{"formula": "Co₂GaAl₂ (11-20) surface", "sg": "P3m1", "case": "film 4.0 angstroms in thickness", "xc": "GGA-PBEsol", "average nearest-neighbor distance [Å]": 2.389, "distance between the top and bottom atomic planes of the slab [Å]": 2.382, "minimum atomic pair distance r_min [Å]": 2.378}